First-principles data

Within r2SCAN meta-GGA, SrTh2N2F4 [P4/nmm] is found to have a crystallographic density Dx of 7.53 g cm⁻³, an energy above the lowest-energy combination of other phases of 3 meV per atom and an energy of cohesion of 6.47 eV per atom.